formula  space group  functional  net spin moment [μ_B/atom]
Ti7Ge2N10  P-3m1  r2SCAN  0.00